Computed values

Rb₃Y₃SnSe₈ (R3̄m, no. 166); r2SCAN+rVV10; rubidium 4p occupation number per atom 6.0; centroid of the occupied Rb 4p PDOS (E_VBM = 0) -10.48 eV; yttrium 4d occupation number per atom 1.7; tin 5s occupation number per atom 1.3; centroid of the occupied Sn 5s PDOS (E_VBM = 0) -7.08 eV; tin 5p occupation number per atom 2.0